Simulation summary

Crystal, Symmetry, System, Method, "Near-Fermi-level density of states (DOS, window half-width ≈ 0.4 eV) [states/eV per atom]"
trigonal GeSi₄C, "P3m1, no. 156", "neutral vacancy on the Si sublattice (site 2 of 4), 24-atom simulation cell", revPBE, 0.170
cubic Hf₄C₃N, "Pm-3m, no. 221", -, revPBE, 0.177